TiO2 anatase ((112)-oriented film under +0.5% biaxial strain, space group C2/c) was studied in LDA (remark: not checked against measurements), where its strain energy relative to the stress-free cell equals 1.3 meV per formula unit and its mean in-plane stress (positive if tensile) equals 1.2 GPa. Within PBEsol, Al-substituted anatase TiO2 with 2 Al on the Ti sublattice and 1 vacancy on the O sublattice per 8 f.u. (lowest arrangement found, (101) film at +2% biaxial strain, space group P-1) (remark: not checked against measurements; for one orientation of the dopants) is found to have a strain energy relative to the stress-free cell of 19.2 meV per formula unit and a mean in-plane stress (positive if tensile) of 4.7 GPa. a SrTiO3-based perovskite alloy with 1 La on the Sr sublattice and 1 Al on the Ti sublattice per 4 formula units (lowest-energy configuration found, (111) film coherently strained to SrRuO3, space group P1) was studied in r2SCAN+rVV10 (remark: not checked against measurements; for one orientation of the dopants), where its strain energy relative to the stress-free cell equals 18.2 meV per formula unit, its mean in-plane stress (positive if tensile) equals 4.3 GPa and its imposed biaxial strain (positive if tensile) equals 1.15 %. TiO2:Al (rutile, 2 Al_Ti + 1 V_O in 16 f.u.) (lowest-energy config. found, (100) film, ε_biaxial = +1%, SG P1) was studied in r2SCAN+rVV10 (remark: not checked against measurements; the rutile cell can't hold a distortion that may lower it), where its strain energy relative to the stress-free cell equals 6.3 meV per formula unit and its mean in-plane stress (positive if tensile) equals 3.2 GPa. perovskite-structured BaSnO3 ((110) film at +2% biaxial strain, space group Ibam) was studied in LDA (remark: not checked against measurements), where its strain energy relative to the stress-free cell equals 50.9 meV per formula unit and its mean in-plane stress (positive if tensile) equals 5.8 GPa. Within r2SCAN+rVV10, perovskite-structured LaScO3 ((001)-oriented film under -2% biaxial strain, space group P21/m) (remark: not checked against measurements) is found to have a strain energy relative to the stress-free cell of 51.2 meV per formula unit and a mean in-plane stress (positive if tensile) of -6.4 GPa. Within PBEsol, perovskite LaLuO3 ((001) film at -3% biaxial strain, space group P21/m) (remark: not checked against measurements) is found to have a strain energy relative to the stress-free cell of 113.0 meV per formula unit and a mean in-plane stress (positive if tensile) of -8.6 GPa. Within r2SCAN+rVV10, the Ruddlesden–Popper (RP) compound Sr2TiO4 ((001)-oriented film under -0.5% biaxial strain, space group I4/mmm) (remark: not checked against measurements) is found to have a strain energy relative to the stress-free cell of 4.2 meV per formula unit and a mean in-plane stress (positive if tensile) of -1.5 GPa.